Simulation summary

According to DFT (PBEsol), the (010) orthorhombic copper diselenide surface (film thickness 9.2 Å) has a surface energy of 0.3 J/m2.
At the MACE-MPA-0 (machine-learned potential) level, the (100) ZrHfCN surface in Pmn21 (film thickness 8.1 Å) shows a surface energy of 2.7 J/m2.